Calculated properties

Formula; Space group; System; Theory; Remark; Result
bixbyite diindium trioxide; Ia-3; Mg interstitial (Mg_i), 1E20 defects/cc, defect charge +2, free-carrier scattering off; PBEsol (partly with r²SCAN force constants) + T-matrix and Boltzmann transport; "the same calculation in r2SCAN missed its lab check on dopants that give free carriers; the defect's scattering is probably a little low"; "drop in κ_lat at T = 300 K 14 %; 1/κ_defective − 1/κ_pristine at 300 K 13 m K/kW"
NbAs; I41md; free-standing 1.18 nm thick (001) film, 8 atomic layers, unlike faces with the top one Nb-terminated, with 8.3 O atoms/nm² adsorbed in an ordered layer on the top face; RPBE on rescaled r²SCAN geometries; this method missed its lab check on elements' work functions; WF (avg. of top and bottom faces) 5.05 eV
gaseous Re(O)Me; -; name: methyloxorhenium; ωB97M-V//ωB97X-D3(BJ); a ground state's spin is unsure; "E(cation//cation) − E(cation//neutral) -0.03 eV; ΔE for anion relaxation from the neutral equilibrium structure -0.13 eV"
the reaction cyclo[CH2CH2CH2CH2CH2]* → cyclo[CH2CH2CH2CH2CH]* + H* on Al-terminated Al3Ti(110); -; -; harmonic transition-state theory on r²SCAN+rVV10//rev-vdW-DF2; the same calculation in rev-vdW-DF2 missed its lab check on barriers; "log10(k_1/s⁻¹), forward step, T = 200 °C -2.7; log10(k_1/s⁻¹), forward step, T = 300 °C -0.2; log10(k_1/s⁻¹), forward step, T = 400 °C 1.6; log10 of the reverse rate coefficient in s⁻¹ per surface site at 300 °C, for unit coverages of the reacting species 5.0; reactive sticking coefficient at 300 °C (log10) -12.9"